Q: What does PBEsol give for Zr21Si6C6N22 (P-3m1, no. 164) (compare: mixture)?
A: The band gap calculated with the PBEsol functional is 0.00 eV.

Task: estimate the PBEsol result for La5Si4 (P6/mmm) (compare: mixture).
Answer: band gap calculated with the PBEsol functional 0.00 eV